Simulation summary

r2SCAN gives an In atom (with a share of the trapped electrons; neighbours O at 2.09, 2.21, 2.28 and 2.36 Å; nearest metal Zn at 2.52 Å; 2.92 Å from the defect) at interstitial H (charge -1; as a hydroxyl; nearest metals Zn at 2.6 Å, Ga at 2.7 Å, In at 2.7 Å, Zn at 2.8 Å and Ga at 2.8 Å) in amorphous InGaZnO<sub>4</sub> (remark: not checked against measurements; a learned potential made the glass; metals trap two of the electrons, and in HSE06 such forms are almost never as stable as charge +1; without the cell's charged background, about 0.2 eV higher per unit of positive charge; with the core hole its sign may differ) an initial-state In 1s binding-energy shift (relative to its element's mean in the defect-free film) of 0.25 eV and an initial-state In 1s binding-energy shift (relative to the same atom without the defect) of -0.02 eV.